compound  symmetry  case  theory  remark  result
gaseous BBr3(NCMe)  -  name: (acetonitrile)tribromoboron  binary-encounter-Bethe (BEB) theory on G0W0 levels//ωB97X-D3(BJ)  this method missed its lab check  maximum total electron-impact ionization cross section 22.2 Å²
aqueous reaction between the NH$_{2}$O⁻ anion and Si(SiH$_{3}$)F$_{2}$-H (a cluster analogue of silicon) that breaks the Si–H bond  -  explicit solvation by 3 further H2O, 1 mol dm⁻³ etchant, by an associative mechanism  PBE0-D3(BJ)/SMD//B3LYP-D4  this method missed its lab check; the change with temperature is unreliable  log10 k (Eyring, per bond, k in s⁻¹, 80 °C, 1 M etchant) 4.9
extra H atom at an interstitial site in an m-HfO$_{2}$(010) stack between TiN(001) electrodes, O-enriched by 7.5 per nm²  -  3.9 Å deep in the electrode from interface 2, areal density 9.4×10¹³ cm⁻²  r2SCAN  one site in one model; only metastable here; only its sign was checked against measurements  electron barrier shift (positive for an increase in effective work function) -0.03 eV
amorphous HfO2 on amorphous SiO2  -  Hf atom (bonded to 1 H at 1.97 Å, 5 O at 1.98 to 2.36 Å and 1 Si at 2.79 Å; bonded to the added H; 1.3 Å into the amorphous HfO2 from the interface) at an O vacancy with added H (charge -1; 1.6 Å into the amorphous HfO2 from the interface) in a stack  HSE06 ΔSCF  atoms' shifts narrowly missed their lab check; one small model of the interface; includes a wider rearrangement of the stack; atoms move off their sites; the frozen core made Hf's shifts 21% too large in test molecules  change in the same atom's Hf 4f binding energy on introducing the defect -0.76 eV
Ce-doped rutile GeO$_{2}$ (P42/mnm) with 2.08% of the Ge sites substituted (7.5×10²⁰ cm⁻³)  -  neutral dopants repeated periodically, r2SCAN lattice constants of the undoped host, site symmetry mmm (D$_{2h}$), SOC neglected  LAK on r²SCAN geometries  the same calculation in HSE06 missed its lab check; another form is close in energy, and other methods may prefer it; other states lie between the host-like edges  theoretical change in the gap between the host-like VBM and CBM on doping 0.130 eV
the gas-phase ligand exchange MoHCp(CO)3 + Zn(C2H5)2 → Mo(C2H5)Cp(CO)3 + ZnH(C2H5)  -  -  ωB97M-V//ωB97X-D3(BJ)  -  Eckart-barrier tunneling enhancement factor at the highest saddle point at 100 °C 1.1; Eckart-barrier tunneling enhancement factor at the highest saddle point at 200 °C 1; Eckart-barrier tunneling enhancement factor at the highest saddle point at 300 °C 1; Eckart-barrier tunneling enhancement factor at the highest saddle point at 400 °C 1
a-InGaO (In:Ga = 1:5)  -  O atom (bonded to 2 In and 2 Ga at 1.89 to 2.57 Å), defect-free, melt-quenched sample 7  r2SCAN  such values missed their lab check; a learned potential made the glass  ¹⁷O QCC (C_Q) -4.95 MHz; quadrupolar asymmetry parameter η$_{Q}$ 0.33
luzonite Ga$_{3}$AlAs$_{4}$  P$\bar{4}$3m  $\mathrm{Ca_{Ga}}$ center, chemically ordered alloy  r²SCAN with HSE06 band edges  this method missed its lab check  (0/-) acceptor level above the valence band 0.22 eV; (0/-) acceptor level below the conduction band 1.45 eV
monoclinic zirconium oxide  -  $\mathrm{Te_{O}}$ center, q = -1, S = 1/2, 3-fold coordinated O site with a mean Zr–O distance of 2.09 Å, approximate C1 symmetry  PBEsol on HSE06 geometries  -  total spin-up minus spin-down population of the O atoms 0.29 electrons; total spin-up minus spin-down population of the Te atoms 0.01 electrons; total spin-up minus spin-down population of the Zr atoms 0.70 electrons
SrF$_{2}$ surface with (111) orientation  -  reaction Sr* + PEt3(g) → Sr(PEt3)* at a top Sr atom (originally bonded to 7 F), 1.29 nm² surface cell  RPBE//r²SCAN+rVV10  not checked against measurements  ΔE of ligand uptake 0.12 eV
hydroxylated α-cristobalite SiO$_{2}$(101) (single silanols, 4.9 OH/nm²)  -  band of the O-H stretch of weakly hydrogen-bonded OH bonded to Si (the higher in wavenumber of 2 such; 2 modes per cell) at the reacting site before the step O-H* + SiH2I2 → O-SiH2I* + HI, cell area 1.6 nm²  PBEsol  -  average length of the stretching bonds 0.979 Å
amorphous InGaZnO$_{4}$  -  O vacancy holding one H (charge 0; as H on metal; the missing O was bonded to 3 In; nearest metals In at 2.0 Å, In at 2.2 Å, In at 2.3 Å, Zn at 3.1 Å and In at 3.1 Å)  r2SCAN  not checked against measurements; a learned potential made the glass; the structure isn't a minimum in HSE06; it may ionize in a larger cell; this form is never the stable one in HSE06  rms width of the whole ESR spectrum from In, Ga and H hyperfine coupling 265.8 mT; rms width of the whole ESR spectrum from In, Ga and H hyperfine coupling with the dominant nucleus omitted 87.8 mT; spin participation ratio (as a fraction of a cell of about 170 atoms) 0.060
β-gallia  -  nearest-neighbor $\mathrm{Hf_{Ga}}$–$\mathrm{V_{Ga}}$ pair, first Ga site 4-coordinate by O, mean 1.84 Å, second Ga site 4-coordinate by O, mean 1.84 Å, spin-only moments 2 μB (charge 0) and 1 μB (charge -1)  r²SCAN + one-dimensional multiphonon theory with HSE06 coupling  it has rearranged away from the named sites; one charge is never the lowest (negative U); such values missed their lab check badly, and real capture can be far faster  electron capture cross-section σ$_{n}$ at 300 K via direct multiphonon emission, defect charge q = 0 before capture 2.1e-21 cm²
a-GaZnO (Ga:Zn = 2:1)  -  hydroxyl's O at interstitial H (charge +1)  r²SCAN with a full core hole  such values missed their lab check; a learned potential made the glass; some sites include a lasting rearrangement of the glass  site-averaged O K-edge NEXAFS centroid for the 10 atoms with a first coordination shell of 1 Ga and 1 Zn (528–548 eV window, 1 eV broadening, calibrated to the experimental peak position of ZnO) 539.72 eV; site-averaged O K-edge NEXAFS centroid for the 8 atoms with a first coordination shell of 1 Ga and 2 Zn (528–548 eV window, 1 eV broadening, calibrated to the experimental peak position of ZnO) 539.44 eV; O K-edge onset shift relative to the same atom without the defect, averaged over 32 sites 1.67 eV; ΔE$_{onset}$ (O K-edge XAS, same atom with defect minus without, min over 32 sites) 0.80 eV; shift in the O K-edge onset energy relative to the same atom in the defect-free structure, highest value among 32 sites 2.47 eV; 1σ dispersion of the change in onset position of the oxygen K absorption edge over 32 sites 0.44 eV
a-SiO$_{2}$ (1 OH per 6 Si, Si$_{36}$O$_{75}$H$_{6}$ supercell)  -  one Cl2 molecule, static structure, most stable location in one simulation box, center-to-nearest-atom distance in undisturbed glass: 2.95 Å, shortest contact: Cl···O 2.91 Å  r²SCAN+rVV10  the glass is a bond-switching model  net Bader charge on the molecule 0.01 e; length of the intramolecular bond (r$_{intra}$) 1.977 Å; maximum atomic displacement of the glass 0.95 Å; E$_{strain}$ (glass) 0.09 eV
amorphous indium gallium zinc oxide with an atomic ratio of In:Ga:Zn = 1:4:1  -  O atom (neighbours In at 2.08 Å (which has 5 O), In at 2.12 Å (5 O), In at 2.12 Å (6 O); 2.32 Å from the defect) at an O vacancy (charge +2; the missing O was bonded to 3 In and 1 Ga; nearest metals In at 2.4 Å, In at 2.5 Å, In at 2.5 Å, Ga at 2.5 Å and Ga at 3.2 Å)  r2SCAN  not checked against measurements; a learned potential made the glass; includes a lasting rearrangement of the glass; without the cell's charged background, about 0.2 eV higher per unit of positive charge; with the core hole its sign may differ  initial-state O 1s core-level binding energy shift relative to the O average in the defect-free film 0.24 eV; O 1s binding energy shift without final-state effects, relative to the same atom in the absence of the defect -0.51 eV
amorphous indium gallium zinc oxide with an atomic ratio of In:Ga:Zn = 1:1:2  -  O atom (bonded to 1 Ga and 2 Zn; 3.20 Å from the defect) at interstitial H (charge -1; as a hydroxyl; nearest metals Zn at 2.5 Å, Zn at 2.6 Å, Zn at 2.6 Å, Zn at 2.6 Å and In at 2.7 Å)  r2SCAN  such values missed their lab check; a learned potential made the glass; it may ionize in a larger cell; metals trap two of the electrons, and in HSE06 such forms are almost never as stable as charge +1; includes a lasting rearrangement of the glass  ¹⁷O QCC (C_Q) -4.18 MHz; quadrupolar asymmetry parameter η$_{Q}$ 0.81
a-InZnO (In:Zn = 1:2)  -  O atom (bonded to 2 In and 1 Zn; 3.09 Å from the defect) at interstitial H (charge -1; as H on metal; nearest metals Zn at 1.7 Å, In at 2.0 Å, Zn at 2.7 Å, In at 2.8 Å and Zn at 2.9 Å)  LAK on r²SCAN geometries  such values missed their lab check; a learned potential made the glass; usually not the lowest form at this charge; includes a lasting rearrangement of the glass  ¹⁷O QCC (C_Q) 3.12 MHz
wet-etch step in which aqueous OH⁻ cleaves SiH$_{2}$(OH)-H at the Si-H bond  -  explicit solvation by 3 further H2O, 1 mol dm⁻³ etchant, by an associative mechanism  LC-ωPBE-D3(BJ)/SMD//B3LYP-D4  this method missed its lab check  Gibbs free energy of the product complex relative to the separated reactants at 25 °C -83.0 kJ/mol
excess hydrogen atom in a-Ta$_{4}$N  -  not ZPE-corrected, lowest-energy site of one cell, surrounding Ta atoms at 1.92, 1.99 and 2.00 Å  r2SCAN  not checked against measurements; a learned potential made the glass  lowest site solution energy per atom referenced to gaseous H$_{2}$ -0.60 eV
hafnium monocarbide  Fm$\bar{3}$m  $\mathrm{Sn_{C}}$ center, chemical-potential range limited by precipitation of the pure elements or by vacancies forming spontaneously, without other compounds as competing phases  RPBE on r²SCAN geometries  not checked against measurements  solution energy of Sn under Hf-rich conditions, relative to bulk Sn 5.53 eV; solution energy of Sn under C-rich conditions, relative to bulk Sn 6.65 eV
product complex of the gas-phase ligand exchange Ir(hfac)(CO)2 + AlCl3 → IrCl(CO)2 + Al(hfac)Cl2  -  singlet; hfac: hexafluoroacetylacetonate  r²SCAN-D4//ωB97X-D3(BJ)  not checked against measurements  enthalpy minus the summed enthalpies of the isolated reactants, all at 298 K -140.1 kJ/mol
hydrogenated amorphous silicon carbide (SiC:H) with 42% H (modelled as Si40C44H60)  -  reaction Si-Si + H2S → Si-SH + H-Si of one molecule with one Si-Si bond, at one 2.47 Å bond picked as typical, with the attacked Si bonded to 3 C and 1 Si, and the leaving Si to 3 C and 1 Si at angles of 101°, 110° and 119° to the bond, at the transition state  r²SCAN+rVV10  the glass is a bond-switching model  QTAIM charge of the attacked Si center 2.40 e; AIM charge on the departing silicon atom 2.04 e; Bader charge on the S atom of the molecule -0.24 e; partial charge (Bader) on the transferred H -0.20 e
gaseous Si(NH2)3  -  name: triamidosilicon  binary-encounter-Bethe (BEB) theory on G0W0 levels//ωB97X-D3(BJ)  not checked against measurements  rate coefficient for ionization by electron impact (Maxwell–Boltzmann distribution, k_BT_e = 2 eV) 7.5e-16 m³/s; rate coefficient for ionization by electron impact (Maxwell–Boltzmann distribution, k_BT_e = 3 eV) 4.2e-15 m³/s; rate coefficient for ionization by electron impact (Maxwell–Boltzmann distribution, k_BT_e = 5 eV) 2.1e-14 m³/s; rate coefficient for ionization by electron impact (Maxwell–Boltzmann distribution, k_BT_e = 10 eV) 9.4e-14 m³/s
interstitial H at a Σ5 (310)[001] symmetric tilt grain boundary in C1-structured NiSi$_{2}$  -  one segregated atom for every 0.92 nm² of boundary  PBEsol  not checked against measurements; the fracture surfaces are metastable; the cut leaves faces that lie above the crystal's plain ones  Rice-Wang change in work of separation per solute atom, solute at its most stable site on either fracture surface (negative if embrittling) -1.06 eV
H$_{2}$ adsorbed on Ir(111) with an N precoverage of 5.8 nm⁻²  -  surface cell area 1.03 nm²  rev-vdW-DF2  a stray imaginary mode, so a lower structure may lie near  adsorbate net charge from Bader charge analysis 0.00 e; Δφ on adsorption -0.05 eV; highest-frequency harmonic mode of the adsorbate 4255 cm⁻¹
wz-GaN:Mg,Mo with 37.5% Mg and 12.5% Mo as percentages of all cation sites  -  stress-free, Ga$_{24}$Mg$_{18}$Mo$_{6}$N$_{48}$ SQS supercell, one configuration, monodomain  HSE06  not checked against measurements  piezoelectric stress constant e33 1.19 C m⁻²; piezoelectric stress constant e31 -0.28 C m⁻²; piezoelectric stress constant e15 -0.20 C m⁻²; e31,f piezoelectric coefficient of a substrate-clamped film -0.78 C m⁻²
In_6 cluster on monolayer MoTe$_{2}$  -  unreacted with the surface  r²SCAN+rVV10  this method missed its lab check  ΔE(upright or heaped − flat-lying) 0.10 eV
HCHO adsorbed on Ru(0001) with a precoverage of 2.9 PF$_{3}$ nm⁻²  -  surface cell area 1.02 nm²  RPBE//rev-vdW-DF2  the same calculation in rev-vdW-DF2 missed its lab check on clean surfaces  adsorption energy E$_{ads}$ (negative = bound) -0.51 eV; change in E$_{ads}$ with respect to the pristine surface (positive = less strongly bound) 0.07 eV
the gas-phase ligand exchange SiH2Cl2 + SiH4 → SiH3Cl + SiH3Cl  -  -  PBE0-D3(BJ)//ωB97X-D3(BJ)  not checked against measurements  activation enthalpy at 298 K relative to the separated reactants on the singlet surface 159.6 kJ/mol
a-InGaO (In:Ga = 2:1)  -  O atom (bonded to 3 In and 1 Ga at 1.86 to 2.32 Å), defect-free, melt-quenched sample 7  HSE06 on r²SCAN geometries  such values missed their lab check; a learned potential made the glass  ¹⁷O QCC (C_Q) 3.23 MHz
amorphous In-Ga-Zn oxide (In:Ga:Zn = 2:3:1)  -  O atom (bonded to 1 Ga and 2 Zn; 2.73 Å from the defect) at an O vacancy holding two H (charge +2; as one H on metal and a hydroxyl; the missing O was bonded to 2 In and 1 Ga; nearest metals Ga at 1.8 Å, In at 2.1 Å, In at 2.5 Å, Ga at 2.9 Å and Zn at 3.1 Å)  HSE06 on r²SCAN geometries  such values missed their lab check; a learned potential made the glass  ¹⁷O QCC (C_Q) 5.86 MHz